First-principles data

| Crystal | System | Functional | Remark | N 1s core-level shift excluding final-state screening, relative to the same line of the substrate [eV] |
|---|---|---|---|---|
| bare TiN(100) | N atom (bonded to 2 C and Hf, and to Ti of the surface; N-C 1.47 Å, N-Hf 2.16 Å, N-surface Ti 2.29 Å) of intact adsorbed HfCp(NMe2)3, coverage 0.86 per nm² | r2SCAN ΔSCF on r2SCAN+rVV10 geometries | its lab check passed, but had no case like this | 1.23 |